First-principles data

Q: What does Stillinger-Weber (force field) give for ordered Cd0.75Hg0.25S0.5Se0.5 [R3m] (remark: without LO-TO splitting)?
A: The top zone-centre optical mode is 363 cm-1.

Q: What does r²SCAN give for TaNb3AsBi3 [Pmm2] (-1.2% uniaxial strain parallel to [010])?
A: The lattice constant a is 3.708 Å, the unit-cell parameter b is 3.679 Å, the cell length c is 12.68 Å, the ρ_calc is 11.15 g/cm³, the mean nearest-neighbour (NN) spacing is 2.778 Å and the minimum first-shell coordination distance d_min of Ta is 2.844 Å.

Q: What does r²SCAN give for LuScTi2O7 [C2]?
A: The ε_s is 14.5.

Task: estimate the HSE result for ScIrCo4 [F-43m] (remark: doubtful: the k-mesh, or the interpolation on it, may be too coarse).
Answer: density of states within about 0.2 eV of the Fermi energy 0.474 states/eV per atom and spin polarisation of the electronic states near the Fermi level -42.75 %